Simulation summary

When interstitial Cu at the Σ19 (331)[1-10] symmetric tilt grain boundary in diamond-cubic Si (defect charge +1, 1 atom per 0.97 nm² of GB plane) is calculated with DD-PBE0 (remark: not checked against measurements; no finite-size charge correction), the solute trapping energy at the most stable trap site relative to an interstitial site in bulk Si, negative if trapped is -0.24 eV.